Within rev-vdW-DF2, CH₃CH₂OH adsorbed on Rh(111) with a precoverage of 3.0 CH₂CHCH₂ nm⁻² (surface cell area 1.01 nm²) is found to have a longest C-H bond length within the adsorbate of 1.11 Å, a C-C bond length within the adsorbate of 1.52 Å, a C-O bond length within the adsorbate of 1.43 Å and a O-H bond length within the adsorbate of 0.99 Å. An O atom (bonded to 3 In; to 3 In and 1 Ga without the defect; 3.46 Å from the defect) at interstitial H (charge +1; as a hydroxyl; nearest metals In at 2.5 Å, In at 2.6 Å, In at 2.7 Å, In at 2.7 Å and Ga at 3.2 Å) in a-In-Ga-O (cation ratio In:Ga = 2:1) was studied in DFT-r2SCAN (remark: not checked against measurements; a learned potential made the glass; without the cell's charged background, about 0.2 eV higher per unit of positive charge; with the core hole its sign may differ), where its initial-state O 1s binding-energy shift (relative to its element's mean in the defect-free film) equals -0.58 eV and its initial-state O 1s binding-energy shift (relative to the same atom without the defect) equals -0.16 eV. N on O's site in anatase TiO2 in I41/amd (net spin 1 μB at charge +6 and 0 μB at charge +5, in a metastable form at charge +6) was studied in DFT-r2SCAN (remark: it has rearranged away from the named sites; one charge is never the lowest (negative U); an unsure charge correction; the carrier changes its orbital on the way; one charge would lose its carrier to a band; the host also self-traps holes; from an extrapolated curve; such barriers missed their lab check, and real ones can be far lower), where its classical capture barrier from the configuration-coordinate curves (hole capture at charge +5) equals 0.31 eV. A Br atom (bonded to Ti, and to 3 Mo of the surface; one of 2 alike) of intact adsorbed TiBr4 on bare (110)-oriented molybdenum surface (adsorbed at an areal density of 0.89/nm²) was studied in r²SCAN+rVV10 (remark: partly dissociated, with a bond stretched by over 18%; at best metastable, as a reacted form is lower), where its bond length Br-Ti equals 2.90 Å, its shortest bond length Br-Mo (to the surface) equals 2.69 Å, its longest bond length Br-Mo (to the surface) equals 2.84 Å and its height above the adsorbate-free surface's top heavy atom equals 2.2 Å. Within r²SCAN+rVV10, the reaction Si-O + CH3OH → Si-OCH3 + H-O of one molecule with one Si-O bond in phosphosilicate glass (PSG) with P:Si = 1:8 (Si₃₂P₄O₇₄ model) (in the final state of the reaction at Si in 4-fold O coordination, cleaving a typical 1.61 Å bond to O that linked 2 Si at an angle of 162°) (remark: the glass is a bond-switching model) is found to have a distance from the attacked Si to the leaving O of 3.18 Å, a distance from the attacked Si to the molecule's O of 1.62 Å, a distance from the molecule's O to the transferred H of 2.91 Å and a distance from the leaving O to the transferred H of 0.97 Å. An O atom (bonded to 2 In and 1 Ga; 3.11 Å from the defect) at an O vacancy (charge +2; the missing O was bonded to 2 In, 1 Ga and 1 Zn; nearest metals Zn at 2.2 Å, Ga at 2.3 Å, In at 2.5 Å, In at 2.5 Å and Ga at 3.2 Å) in amorphous In-Ga-Zn oxide (In:Ga:Zn = 4:1:1) was studied in LAK on r²SCAN geometries (remark: such values missed their lab check; a learned potential made the glass; includes a lasting rearrangement of the glass), where its quadrupole coupling C_Q of ¹⁷O equals 5.06 MHz. Within HSE06 on r²SCAN geometries, a Ga atom (bonded to 5 O; 3.48 Å from the defect) at interstitial H (charge -1; as a hydroxyl; nearest metals Ga at 2.3 Å, Ga at 2.5 Å, Ga at 2.7 Å, Ga at 2.8 Å and Ga at 3.0 Å) in am-Ga₂O₃ (remark: such values missed their lab check; a learned potential made the glass; metals trap two of the electrons; includes a lasting rearrangement of the glass) is found to have a quadrupole coupling C_Q of ⁷¹Ga of -12.5 MHz. Within r²SCAN+rVV10, the band of the Ga-O stretch of O bonded to Ga and Si (one mode per cell) at the reacting site before the step O-SiH2(NHtBu)* + H2O → O-SiH2(OH)* + tBuNH2 (earlier: SiH2(NHtBu)2 binds at O-H and loses NHtBu as tBuNH2) on amorphous InGaZnO₄ with 6.9 OH/nm² (cell area 1.2 nm²) (remark: not checked against measurements; one small patch, and a learned potential made the glass) is found to have an infrared intensity (per cell, field normal to the surface) of 0.9 km/mol. Within DFT-HSE06, La on Zr's site next to interstitial H in HfZrO4 in Pc (polar orthorhombic phase, Hf and Zr in alternate (001) planes, charge +1, spin 1/2, about C1 symmetry, nucleus: O with 1 O at 2.07 Å, 1 Hf at 2.08 Å, 1 Zr at 2.12 Å and 1 La at 2.31 Å, with the most spin) (remark: a lower, rearranged state exists) is found to have a net p spin on the atom (in its PAW sphere) of 0.454 electrons. Within DD-PBE0 on HSE06 geometries, a tin–nitrogen defect pair (Sn_In–N_O) in bixbyite indium oxide (charge +1, spin 1/2, on the In site with 6 O at a mean 2.18 Å, about C1 symmetry, nucleus: Sn with 5 O at 2.07 to 2.11 Å and 1 N at 2.12 Å, part of the defect, 2.12 Å from the atom with the most spin) is found to have a net spin on the atom (in its Voronoi cell) of -0.006 electrons. Within r²SCAN+rVV10, W substituting for Hf at the 180° domain wall on (100) in ferroelectric orthorhombic (Pca2_1) HfO₂ (tetragonal mode flipped across the wall, polar layers aligned, charge state +2, fractional position (0, 0, 0) in the non-polar parent cell, 1 defect per 51 Å² of wall, O passing through the cation plane as the wall moves) (remark: not checked against measurements; uncorrected for its images' field, which can attract the wall) is found to have a barrier for the wall to step through the defect (easier direction) of 0.185 eV, a barrier for the wall to step through the defect (harder direction) of 0.285 eV, a highest overall climb for the wall to pass the defect (easier direction) of 0.254 eV and a highest overall climb for the wall to pass the defect (harder direction) of 0.285 eV. A surface Cu atom (bonded to 8 Cu, and to Si of the adsorbate; level with the adsorbate-free surface's top heavy atom) beside reacted SiH2I2 (split into SiH2 (on Cu) and 2 × I (on Cu)) on bare (100)-oriented copper surface (adsorbed at an areal density of 0.99/nm²) was studied in r²SCAN ΔSCF on r²SCAN+rVV10 geometries (remark: its lab check passed, but had no case like this; other products may be lower), where its core-level Cu 2p3/2 binding energy (from the Fermi level, calibrated to one measured line) equals 932.84 eV, its core-level Cu 2p3/2 binding-energy shift (relative to the substrate's own line) equals 0.04 eV, its initial-state part of the Cu 2p3/2 shift (relative to the substrate's own line) equals 0.01 eV and its final-state (screening) part of the Cu 2p3/2 shift (relative to the substrate's own line) equals 0.03 eV. W(cyclo[CCHCHCHCHCH]) adsorbed at the (110) face of W was studied in r²SCAN+rVV10//rev-vdW-DF2 (remark: the same calculation in rev-vdW-DF2 missed its lab check; an adsorbate's ring lies on the surface, and has nearly left its metal), where its formation energy (against W(s), CH4(g) and H2(g)) equals 5.98 eV. Within DFT-r2SCAN, Bi migration by the vacancy mechanism in NbSi2 in P6222 (on Si's site, paired with a vacancy of Si) (remark: not checked against measurements) is found to have a solute-vacancy binding energy (positive if they attract) of 0.93 eV. Within r²SCAN on r²SCAN+rVV10 geometries, a Cl atom (bonded to Mo) of intact adsorbed MoO2Cl2 on bare (100)-oriented silicon surface with asymmetric dimers in a primitive (2×2) pattern (adsorbed at an areal density of 0.85/nm²) (remark: at best metastable, as a reacted form is lower; less sure, as electrons probably drifted into a level that the hole pulls down) is found to have a Bader charge of Cl (with the core hole, counting its charge) of 0.10 e and an adsorbate's gain of Bader electrons with the core hole (which overstates the charge transfer) of 0.50. Within DFT-PBEsol, rhombohedral PtCoO₂ (platinum cobalt oxide) in R-3m (delafossite structure, in shear on (0001) along [0-110], other stresses relaxed) is found to have a true shear stress (at 21% shear strain) of 19.2 GPa, a true shear stress (at 24.5% shear strain) of 22.9 GPa, a true shear stress (at 28% shear strain) of 26.6 GPa, a true shear stress (at 31.5% shear strain) of 29.9 GPa, a true shear stress (at 35% shear strain) of 32.0 GPa and a true shear stress (at 36.8% shear strain) of 31.7 GPa. Within r²SCAN on HSE06 geometries, a vacancy–antimony defect pair (V_Ge–Sb_Ge) in diamond-cubic germanium in Fd-3m (at the measured lattice, charge -1, spin 1, about C3v symmetry, nucleus: Ge with 4 Ge at 2.45 to 2.48 Å, 4.26 Å from the atom with the most spin, mean of 6 alike) (remark: the ground state is unsure; probably depends on the cell's size; the isotropic part lacks core polarization) is found to have an isotropic ⁷³Ge hyperfine coupling a of -3.26 MHz and an axial ⁷³Ge hyperfine coupling b (A∥ = a + 2b) of -1.08 MHz. A copper–nitrogen defect pair (Cuᵢ–N_O) in sapphire (alumina) (spin-1/2 center with charge -1 and roughly C1 symmetry) was studied in DFT-HSE06 (remark: this charge is never the stable one), where its net spin on all the Al atoms equals 0.30 electrons, its net spin on all the Cu atoms equals 0.24 electrons, its net spin on all the N atoms equals 0.01 electrons and its net spin on all the O atoms equals 0.46 electrons. Substitutional cadmium on the tin site in cassiterite (tin dioxide) (charge -1, spin 1/2, about C2h symmetry, nucleus: O with 2 Sn at 2.01 Å and 1 Cd at 2.16 Å, 3.05 Å from the atom with the most spin, mean of 2 alike) was studied in DFT-HSE06, where its isotropic ¹⁷O hyperfine coupling a equals -23.8 MHz, its axial ¹⁷O hyperfine coupling b (A∥ = a + 2b) equals -15.1 MHz, its quadrupole coupling eQVzz/h of ¹⁷O equals 6.89 MHz, its field-gradient asymmetry η equals 0.12, its net spin on the atom (in its Voronoi cell) equals 0.089 electrons and its net s spin on the atom (in its PAW sphere) equals 0.004 electrons. Within rev-vdW-DF2 with HSE06 band edges, interstitial potassium in zinc blende gallium antimonide in F-43m (Δμ_i = 0 for all elements, relative to the elemental phases) (remark: an unsure finite-size correction; a lower state may be missing; not checked against measurements) is found to have a formation energy with Fermi level in mid gap of 1.23 eV and a most stable charge with Fermi level in mid gap of 1 e. perovskite (BaZrO₃)_8 containing 2 substitutional Hf at Zr positions (one quasi-random cell, stress-free, space group Cmcm) was studied in r²SCAN+rVV10 (remark: not checked against measurements; its symmetry isn't settled), where its effective coordination number of Hf equals 6, its largest displacement of Hf from its ideal site equals 0.00 Å, its mean bond length of Zr equals 2.096 Å, its shortest bond of Zr equals 2.092 Å, its effective coordination number of Zr equals 6 and its largest displacement of Zr from its ideal site equals 0.00 Å. Within RPBE//rev-vdW-DF2, the reaction Co(acac)2* → Co(acac)* + acac* on Si-terminated CoSi2(111) precovered with 16.1 Si per nm² (1.49 nm² cell, acac: acetylacetonate) (remark: the barrier may be too high, as the path starts above the reactants' lowest state; the program warned about an electronic state; the reactant is unbound in this method, so this means little) is found to have an activation barrier from the adsorbed reactant of 0.73 eV. One H2O molecule in ZrSiO₄ in non-crystalline form (energetically preferred site in one glass model, centered 2.28 Å from the nearest atom of the unperturbed network, closest approach H–O at 1.59 Å, guest at rest) was studied in r²SCAN+rVV10 (remark: a learned potential made the glass; bonds of the glass change; for the intact gas, which may also react with the glass), where its harmonic wavenumber of the guest with the glass held still (highest mode) equals 3080 cm-1, its harmonic wavenumber of the guest with the glass held still (2nd highest mode) equals 3030 cm-1, its harmonic wavenumber of the guest with the glass held still (3rd highest mode) equals 1660 cm-1, its harmonic wavenumber of the guest with the glass held still (4th highest mode) equals 980 cm-1, its harmonic wavenumber of the guest with the glass held still (5th highest mode) equals 940 cm-1 and its harmonic wavenumber of the guest with the glass held still (6th highest mode) equals 750 cm-1. Within LAK on r²SCAN geometries, an O atom (bonded to 1 Ga and 3 Zn at 1.85 to 2.28 Å) in a-Ga-Zn-O (cation ratio Ga:Zn = 1:1) (pristine, quenched model 4) (remark: such values missed their lab check; a learned potential made the glass) is found to have a quadrupole coupling C_Q of ¹⁷O of 4.11 MHz. Within HSE06 ΔSCF on r²SCAN geometries, a Zn atom (neighbours O at 1.86, 1.87 and 1.92 Å; nearest metal Zn at 2.75 Å; 2.21 Å from the defect) at an O vacancy (charge +2; the missing O was bonded to 4 Zn; nearest metals Zn at 2.2 Å, Zn at 2.2 Å, Zn at 2.3 Å, Zn at 2.6 Å and In at 2.9 Å) in amorphous In-Zn oxide (In:Zn = 1:5) (remark: not checked against measurements; a learned potential made the glass; without the cell's charged background, about 0.2 eV higher per unit of positive charge) is found to have a core-level Zn 2p binding-energy shift (relative to its element's mean in the defect-free film) of 0.76 eV. Within DD-PBE0 on HSE06 geometries, a vacancy–strontium defect pair (V_O–Sr_Hf) in monoclinic hafnium oxide in P2₁/c (charge +1, spin 1/2, on the O site with 3 Hf at a mean 2.08 Å, about C1 symmetry, nucleus: Hf with 7 O at 2.05 to 2.19 Å, 2.06 Å from the atom with the most spin) (remark: this charge is never the stable one; the isotropic part lacks core polarization) is found to have an isotropic ¹⁷⁷Hf hyperfine coupling a of -24.8 MHz and an axial ¹⁷⁷Hf hyperfine coupling b (A∥ = a + 2b) of 0.70 MHz. Within rev-vdW-DF2, Si₂H₆ adsorption on the Ru/Si-terminated CsCl-type RuSi(110) surface bearing 13.4 O per nm² (surface cell area 0.97 nm²) (remark: the surface itself rearranges; it may split as it lands; the layer has a lower arrangement that the search missed; may include a further rebuilding of the surface) is found to have a net Bader charge on the adsorbate of 0.03 e, a work function change on adsorption of 0.00 eV and a highest harmonic wavenumber of the adsorbate of 2174 cm-1. the reaction IrCp(CO)2* → IrCp(CO)* + CO* on Ir(111) precovered with 1.9 (Cp) per nm² (surface cell area 1.61 nm²) was studied in harmonic transition-state theory on optB88-vdW//rev-vdW-DF2 (remark: the same calculation in rev-vdW-DF2 missed its lab check on clean surfaces' barriers; the layer has a lower arrangement that the search missed; may be too fast, as any rise to the separated fragments isn't counted), where its log10 of the reaction probability per collision from the gas (300 °C, if the layer doesn't block it) equals 0.0. An S atom (bonded to H and C, and to Ta of the surface) of intact adsorbed EtSH on amorphous Ta₂O₅ with 4.7 OH groups/nm² (adsorbed at an areal density of 0.79/nm²) was studied in r²SCAN ΔSCF on r²SCAN+rVV10 geometries (remark: its lab check passed, but had no case like this; one small patch, and a learned potential made the glass; the surface is metastable, as it has a lower form), where its core-level S 2p3/2 binding energy (from the vacuum level of the adsorbate-free surface, calibrated to one measured line) equals 168.51 eV. Within PBE0-D3(BJ)//ωB97X-D3(BJ), the gas-phase dissociative ionization e⁻ + Pt(MeCp)HMe2 → Pt(MeCp)Me2⁺ + H + 2 e⁻ (remark: not checked against measurements) is found to have a thermochemical threshold energy at 0 K of 9.41 eV. Within DFT-HSE06, a gallium–beryllium defect pair (Ga_Si–Be_Si) in 4H-silicon carbide in P6₃mc (most favourable atomic arrangement for each defect charge) (remark: the spin is unsure; not checked against measurements) is found to have a transition level above valence band (0/-1) of 0.36 eV, a pressure coefficient of the transition level's height above the valence band (0/-1) of 1 meV/GPa and a pressure coefficient of the transition level's depth below the conduction band (0/-1) of 1 meV/GPa. Within PBEsol ΔSCF on HSE06 geometries, an O atom (bonded to 3 Hf at 1.96 to 2.07 Å; 1.5 Å from the defect's centre; 2.2 Å into the amorphous HfO2 from the SiO2/HfO2 interface nearest the channel's upper face) at an O vacancy (charge +2; 1.6 Å into the amorphous HfO2 from the SiO2/HfO2 interface nearest the channel's upper face) in a stack of HfO2/SiO2 on Si(001) (remark: atoms' shifts narrowly missed their lab check; one small model of the interface; includes a wider rearrangement of the stack; atoms move off their sites; the defect has rebonded away from its first site; a final state kept from drawing electrons into an empty level; includes this model's interface dipole) is found to have a final-state (screening) part of the O 1s shift (relative to the mean line inside the amorphous SiO2 on the channel's upper face without the defect) of -1.08 eV.